Calculated properties

| Compound | Case | Functional | Remark | Result |
|---|---|---|---|---|
| the reaction AlH2(N(CH3)3)* → AlH2* + N(CH3)3* on Ni(111) | - | harmonic transition-state theory on r²SCAN+rVV10//rev-vdW-DF2 | the same calculation in rev-vdW-DF2 missed its lab check on barriers; only an estimate, as no saddle converged; a reactant or product has no intact minimum; further bonds break past the saddle | base-10 logarithm of the forward reaction rate constant in s⁻¹ at 200 °C 1.0; base-10 logarithm of the forward reaction rate constant in s⁻¹ at 300 °C 2.9; base-10 logarithm of the forward reaction rate constant in s⁻¹ at 400 °C 4.2 |
| *Al(N(CH3)2)3I → *Al(N(CH3)2)2I + *N(CH3)2 on Al3Ti(110) (Al-terminated) | - | harmonic transition-state theory on r²SCAN+rVV10//rev-vdW-DF2 | the same calculation in rev-vdW-DF2 missed its lab check on barriers | base-10 logarithm of the forward reaction rate constant in s⁻¹ at 200 °C 8.8; base-10 logarithm of the forward reaction rate constant in s⁻¹ at 300 °C 9.5; base-10 logarithm of the forward reaction rate constant in s⁻¹ at 400 °C 10.1; log10 kb (s⁻¹ per site, unit coverages) at 300 °C -1.1 |
| the reaction Rh(acac)3* → Rh(acac)2* + acac* on Rh(111) precovered with 3.8 NH per nm² | 1.57 nm² cell, acac: acetylacetonate | harmonic transition-state theory on rev-vdW-DF2 | this method missed its lab check on clean surfaces' barriers; only an estimate, as no saddle converged; may be too fast, as any rise to the separated fragments isn't counted | base-10 logarithm of the forward reaction rate constant in s⁻¹ at 200 °C 0.3; base-10 logarithm of the forward reaction rate constant in s⁻¹ at 300 °C 2.6; base-10 logarithm of the forward reaction rate constant in s⁻¹ at 400 °C 4.2 |
| step in which adsorbed MoO(OH) and adsorbed H react to give adsorbed MoO and adsorbed H2O on Mo(111) | - | harmonic transition-state theory on r²SCAN+rVV10//rev-vdW-DF2 | the same calculation in rev-vdW-DF2 missed its lab check on barriers; the saddle is only one stage's, and another may be higher; DFT didn't follow the whole path | log₁₀(k1/s⁻¹), forward step, per site with θ = 1 for each adsorbed reactant, T = 200 °C -9.0; log₁₀(k1/s⁻¹), forward step, per site with θ = 1 for each adsorbed reactant, T = 300 °C -5.1; log₁₀(k1/s⁻¹), forward step, per site with θ = 1 for each adsorbed reactant, T = 400 °C -2.4; log10 kb (s⁻¹ per site, unit coverages) at 300 °C 8.7 |
| reaction Mo(N(CH3)2)4* → Mo(CH3NCH2)(N(CH3)2)3* + H* on Si-terminated tetragonal MoSi2(112) precovered with 15.7 Si per nm² | 1.65 nm² surface supercell | harmonic transition-state theory on r²SCAN+rVV10//rev-vdW-DF2 | the same calculation in rev-vdW-DF2 missed its lab check on clean surfaces' barriers; the surface itself rearranges; the layer rearranges into a lower form than its reference; an adsorbed state may be short-lived; the barrier may be too high, as the path starts above the reactants' lowest state; the search may have missed a lower arrangement of the layer; the layer is metastable; may be too fast, as any rise to the separated fragments isn't counted | base-10 logarithm of the forward reaction rate constant in s⁻¹ at 200 °C -0.4; base-10 logarithm of the forward reaction rate constant in s⁻¹ at 300 °C 1.9; base-10 logarithm of the forward reaction rate constant in s⁻¹ at 400 °C 3.6 |
| surface dissociation step CH3C(N)NH* + * → CH3C(N)N* + H* on Al/Co-terminated CoAl(110) | - | harmonic transition-state theory on optB88-vdW//rev-vdW-DF2 | the same calculation in rev-vdW-DF2 missed its lab check on barriers | base-10 logarithm of the forward reaction rate constant in s⁻¹ at 200 °C 4.6; base-10 logarithm of the forward reaction rate constant in s⁻¹ at 300 °C 6.1; base-10 logarithm of the forward reaction rate constant in s⁻¹ at 400 °C 7.2; log10 kb (s⁻¹ per site, unit coverages) at 300 °C 2.3 |
| the reaction NH3* + F* → NH2* + HF* on Si-terminated NiSi2(111) | - | harmonic transition-state theory on optB88-vdW//rev-vdW-DF2 | the same calculation in rev-vdW-DF2 missed its lab check on barriers; no saddle was found on the path | log₁₀(k1/s⁻¹), forward step, per site with θ = 1 for each adsorbed reactant, T = 200 °C 1.6; log₁₀(k1/s⁻¹), forward step, per site with θ = 1 for each adsorbed reactant, T = 300 °C 4.0; log₁₀(k1/s⁻¹), forward step, per site with θ = 1 for each adsorbed reactant, T = 400 °C 5.7 |
| the reaction Co(CH2CCH2)(CO)2* → Co(CO)2* + CH2CCH2* on Co(0001) | - | harmonic transition-state theory on RPBE//rev-vdW-DF2 | - | base-10 logarithm of the forward reaction rate constant in s⁻¹ at 200 °C 9.9; base-10 logarithm of the forward reaction rate constant in s⁻¹ at 300 °C 10.5; base-10 logarithm of the forward reaction rate constant in s⁻¹ at 400 °C 10.9 |
| the reaction AlH3(N(CH3)3)* → AlH2(N(CH3)3)* + H* on Al-terminated γ-TiAl(110) | - | harmonic transition-state theory on r²SCAN+rVV10//rev-vdW-DF2 | the same calculation in rev-vdW-DF2 missed its lab check on barriers; the slab's lower magnetic state isn't used | base-10 logarithm of the forward reaction rate constant in s⁻¹ at 200 °C 11.2; base-10 logarithm of the forward reaction rate constant in s⁻¹ at 300 °C 11.5; base-10 logarithm of the forward reaction rate constant in s⁻¹ at 400 °C 11.8; log10 kb (s⁻¹ per site, unit coverages) at 300 °C 8.9; log10 of the reactive uptake coefficient per gas-surface collision at T = 300 °C 0.0 |
| the reaction Rh(C2H4)2(Cp)* + H* → Rh(C2H4)2* + CpH* on Si-terminated MnP-type RhSi(011) (axes b < a < c) | - | harmonic transition-state theory on r²SCAN+rVV10//rev-vdW-DF2 | the same calculation in rev-vdW-DF2 missed its lab check on barriers; DFT didn't follow the whole path | log₁₀(k1/s⁻¹), forward step, per site with θ = 1 for each adsorbed reactant, T = 200 °C 3.3; log₁₀(k1/s⁻¹), forward step, per site with θ = 1 for each adsorbed reactant, T = 300 °C 5.1; log₁₀(k1/s⁻¹), forward step, per site with θ = 1 for each adsorbed reactant, T = 400 °C 6.5; log10 kb (s⁻¹ per site, unit coverages) at 300 °C -13.2 |
| AlH2Cl(a) → AlH2(a) + Cl(a) on the Al-terminated (001) face of θ-CuAl2 | - | harmonic transition-state theory on rev-vdW-DF2 | this method missed its lab check on barriers | base-10 logarithm of the forward reaction rate constant in s⁻¹ at 200 °C 10.2; base-10 logarithm of the forward reaction rate constant in s⁻¹ at 300 °C 10.7; base-10 logarithm of the forward reaction rate constant in s⁻¹ at 400 °C 11.0; log10 kb (s⁻¹ per site, unit coverages) at 300 °C 10.4; log10 of the reactive uptake coefficient per gas-surface collision at T = 300 °C 0.0 |
| the reaction cyclo[CH2CH2CHCHCH]* → CpH* + H* on Co/Si-terminated CoSi2(110) | - | harmonic transition-state theory on RPBE//rev-vdW-DF2 | the barrier may be too low, as DFT didn't follow the whole path | base-10 logarithm of the forward reaction rate constant in s⁻¹ at 200 °C 5.1; base-10 logarithm of the forward reaction rate constant in s⁻¹ at 300 °C 6.4; base-10 logarithm of the forward reaction rate constant in s⁻¹ at 400 °C 7.3; log10 kb (s⁻¹ per site, unit coverages) at 300 °C 7.1 |